DFT results

rVV10 run on Br2 C1 Y2 (R-3m, #166), point defect Si_C, 1/7 substitution finished: ΔE_sub = 0.57 eV
hybrid DFT (HSE06) run on La4 Mg5 Y1 (P4/mmm, #123), (110)-oriented surface, 11.0 Å thin film (remark: doubtful: it includes the strain energy of another functional's geometry) finished: surface energy per unit area = 0.86 J m⁻²